First-principles data

SF4 adsorbed on hydroxylated α-Al2O3(0001), with 15.3 bridging OH per nm², coverage 0.73 per nm², intact by r2SCAN+rVV10 -> min. d(S–O), adsorbate S to surface O 2.41 angstrom, shortest O-H···F hydrogen bond length, from surface H to acceptor F 1.93 angstrom, largest adsorption-induced change in S-F bond length 0.069 angstrom